DFT results

With r²SCAN+D3(BJ), we obtain for Hf₄Se₅S₃ in Pm, monoclinic (Pm site ordering, fraction of unlike pairs = 33%) a ΔE_f of -1.67 eV per atom.
With r²SCAN, we obtain for TaPt₂Pd in Pmmn, orthorhombic (ε_biax = -1.6% in the (001) plane) an average volume per atom of 15.2 Å³ per atom.
Calculations on CuPt-type InGaAs₂ with GW (G₀W₀@HSE06) yield a strong-absorption onset (α = 10 μm⁻¹) of 2.294 eV, a reflectivity at 589 nm of 33.66 %, a n(589 nm) of 3.735, an Im(ñ) at 589 nm of 0.317, a n(193 nm) of 1.916 and an Im(ñ) at 193 nm of 2.529.
With PET-OMat-S (machine-learned potential), we obtain for Ta₄Pt₅ in I4/mmm, tetragonal an average volume per atom of 16.5 Å³ per atom.
With r²SCAN, we obtain for Au3In in Pmmn (+0.75% biaxial strain in the (001) plane) a density of states within about 0.2 eV of the Fermi energy of 0.302 states/eV per atom and a mean in-plane stress σ_∥ (positive = tensile) of 0.945 GPa.
Calculations on chalcopyrite cadmium tin phosphide in I4̄2d, tetragonal with r²SCAN yield an average volume per atom of 25.5 Å³ per atom.
Calculations on MoPdS₄ in P2₁/c, monoclinic with SevenNet-0 (machine-learned potential) (remark: without LO-TO splitting) yield a highest-frequency Γ mode without LO–TO splitting of 356 cm⁻¹.
With DFT-LDA, we obtain for Nb₃CrAl₂Si₂ in P3m1, trigonal a density of states within about 0.2 eV of the Fermi energy of 0.641 states/eV per atom.